PdLa2CaO6 in P21/c, No. 14 by r²SCAN -> average volume per atom 13.7 Å³/atom
Ca6P3N in R-3 by r2SCAN+rVV10 -> average volume per atom 25.8 Å³/atom
WNaCs2Cl6 in Fm-3m, No. 225 by r2SCAN+U+rVV10 -> average volume per atom 27.8 Å³/atom
TcCa4N5 in I4, No. 79 by r²SCAN -> average volume per atom 13.8 Å³/atom
PdCoSc2 in Fm-3m, No. 225 by r²SCAN -> average volume per atom 16.9 Å³/atom
Ag2La2O2SeS in P4mm, No. 99 by r²SCAN -> average volume per atom 19.4 Å³/atom
BiRbSeS in R3m, No. 160 by r2SCAN+rVV10 -> average volume per atom 30.0 Å³/atom
C10H16Cu2I2NP in P-1, No. 2 by r2SCAN+rVV10 -> average volume per atom 11.4 Å³/atom
MnTh2N4 in I4/mmm by r²SCAN -> average volume per atom 12.9 Å³/atom
Zn2AuPt5 in Pbam, No. 55 by r²SCAN -> average volume per atom 15.1 Å³/atom
Ni2TiSi3 in I4/mmm, No. 139 by r²SCAN -> average volume per atom 13.3 Å³/atom
AuAgCs4I2 in P2/m, No. 10 by r2SCAN+rVV10 -> average volume per atom 52.6 Å³/atom